α-Al2O3 (space group R-3c), Cl on O's site next to Zr on Al's site, charge +1, spin 1/2, about C1 symmetry, nucleus: O with 3 Al at 1.80 to 1.96 Å and 1 Zr at 2.02 Å, 2.02 Å from the atom with the most spin / PBEsol on HSE06 geometries / a_iso(¹⁷O): 1.89 MHz / anisotropic ¹⁷O hyperfine coupling constant b (A∥ = a + 2b): -6.15 MHz / eQV_zz/h at the ¹⁷O nucleus: 2.15 MHz / local spin population from Voronoi analysis: 0.062 electrons
monoclinic HfO2 (space group P21/c), Si_Hf-Ta_Hf pair, charge 0, spin 1/2, about C1 symmetry, nucleus: O with 1 Ta at 2.04 Å and 2 Hf at 2.10 to 2.14 Å, 2.77 Å from the atom with the most spin / HSE / a_iso(¹⁷O): -41.3 MHz / anisotropic ¹⁷O hyperfine coupling constant b (A∥ = a + 2b): -3.44 MHz / eQV_zz/h at the ¹⁷O nucleus: -1.71 MHz / quadrupolar asymmetry parameter η_Q: 0.73 / local spin population from Voronoi analysis: 0.046 electrons / net s-electron spin within the atom's projector augmented-wave sphere: 0.005 electrons